First-principles data

formula  symmetry  case  functional  remark  result  expt.
rhombohedral Bi2Te3  -  sheet, 2 layers  DFT-LDA  -  mean electron effective mass 0.08 electron masses  -
SnGeSTe  R3m  -  PW91  -  theoretical widest gap near the Fermi level 0.465 eV; theoretical gap between filled and empty levels 0.465 eV  -
ordered Mg0.5Zn0.5O  P3m1  -  DFT-LDA  -  theoretical band gap 1.61 eV  Mg0.5Zn0.5O (alloy): band gap = 4.5 eV (film)
Ca3MgTe8  R-3  -  r²SCAN  -  density 4.682 g/cm³; mean distance to the nearest neighbour 2.892 Å; lattice constant a 10.64 Å; lattice constant c 12.63 Å; mean distance from Mg to its 6 nearest neighbours 2.978 Å; mean distance from Ca to its 6 nearest neighbours 3.193 Å  -
AuBi2  Fm-3m  (111) slab, 16.4 Å film  r2SCAN+D4  doubtful: it includes the strain energy of another functional's geometry  surface energy 0.61 J/m²  -
ordered Sr0.5Ca0.5S0.5Te0.5  R3m  -  GLLB-SC  -  theoretical smallest direct gap 3.952 eV  -
Ta2Ga3  -  (100) film, about 10 Å thick ({310} on the underlying cubic axes)  GGA-PBE  -  density of states within about 0.2 eV of the Fermi level 0.574 states/eV per atom  -
YGaIn4N6  P-3m1  -  PET-OMAD-S+D3(BJ) (machine-learned potential)  doubtful: the cell and its end members may not have kept one structure  energy of mixing from YIn2N3 and GaIn2N3 in the P-3m1 structure 22.77 meV/atom  -